Computed values

Formula, Space group, Theory, Remark, Calculated E_gap [eV]
UPt2In, Fm-3m, HSE06, not the ground state, 0.0
Zn4AlGaO7, P63/mmc, rMGGAC, -, 1.9